DFT results

Task: estimate the DFT-r2SCAN result for Cs₃Rb₄Au₅O₂ (space group Immm).
Answer: volume 33.5 Å³ per atom